Calculated properties

| compound | symmetry | method | remark | transverse elastic wave velocity in the polycrystal [km/s] | Θ_D (elastic) [K] |
|---|---|---|---|---|---|
| KAg3ZrSeS3 | R3m | DFT-PBEsol | - | 1.648 | 185.8 |
| FeCo3Ni2 | P3m1 | DFT-PBEsol | - | 3.143 | 478.0 |
| CdInGaGeN4 | I-4 | DFT-r2SCAN | - | 3.381 | 475.1 |
| Ni7PdCu2Ag2 | P1 | MACE-MPA-0 (machine-learned potential) | - | 2.445 | 350.6 |
| Y3Sc2InN6 | Pmm2 | DFT-r2SCAN | - | 4.626 | 643.5 |
| Ni4Cu3 | I4/mmm | DFT-PBEsol | - | 2.950 | 445.8 |
| Ti2V2SiC2 | C2/m | MACE-MPA-0 (machine-learned potential) | doubtful: it relaxed to a cell whose proportions differ from the given one's by over 8% | 3.924 | 549.5 |
| Ba2Pb2Ta3NbO12 | I4mm | MACE-MPA-0 (machine-learned potential) | - | 2.635 | 364.9 |
| BaSrScTiO6 | F-43m | DFT-PBEsol | - | 4.000 | 563.3 |
| MoWP2O8F2 | P-1 | PET-OMat-S (machine-learned potential) | - | 2.181 | 301.1 |
| La2Y2PtCu3 | Pmm2 | DFT-HSE06 | - | 1.634 | 190.0 |
| ZnCd3SSe2Te | Amm2 | DFT-PBEsol | - | 1.748 | 195.1 |
| Sc2Pt10SbAs | I4/mmm | DFT-PBEsol | - | 2.126 | 279.2 |
| Ni7PtCu | Fmm2 | SevenNet-l3i5 (machine-learned potential) | - | 2.633 | 390.2 |
| La2Zn2CdGa2 | C2/m | DFT-PBEsol | - | 2.124 | 253.1 |
| Cr6N2AsP | I-42m | PET-OMat-S (machine-learned potential) | - | 3.847 | 575.9 |
| CsRbCdNiF6 | F-43m | DFT-r2SCAN | not the ground state | 2.576 | 342.4 |
| In9GaSnPb | Pmm2 | PET-OMAD-S (machine-learned potential) | doubtful: it relaxed to a cell whose proportions differ from the given one's by over 8% | 0.815 | 93.79 |
| Cs3RbTe2Cl8Br4 | P-4m2 | PET-MAD-S 1.6 (machine-learned potential) | - | 1.385 | 141.9 |
| Mg2CdHgZn4Te8 | Amm2 | MACE-MPA-0 (machine-learned potential) | - | 1.725 | 179.9 |
| CsRb2Cr3Se6 | Cm | PET-OMat-S (machine-learned potential) | - | 2.196 | 245.6 |
| LiCu2TaSeS3 | Cm | DFT-PBEsol | - | 1.779 | 208.2 |
| Mg4Hf2Zr2Cu3AgIn4 | Cmm2 | PET-OMAD-S (machine-learned potential) | - | 1.884 | 237.3 |
| Ge4Sn4SeS3Te4 | Pm | PET-OMAD-S (machine-learned potential) | - | 1.865 | 210.7 |